Calculated properties

We ran DFT-PBEsol on wurtzite GaN doped with 50% Sc on the cation sites ((0001) thin film under 0% biaxial strain, one quasirandom Ga24Sc24N48 supercell, monodomain state) (remark: the same calculation in r2SCAN+rVV10 missed its lab check) and found that its piezoelectric constant d33,f of a clamped film (along its normal) is 19.70 pm/V.
When the reaction Ni(Me-amd)* + O* → Ni(CH3NC(CH3)NCH2)* + OH* on Ni(111) (Me-amd: N,N'-dimethylacetamidinate) is calculated with rev-vdW-DF2 (remark: this method missed its lab check), the activation barrier from the separately adsorbed reactants is 1.20 eV.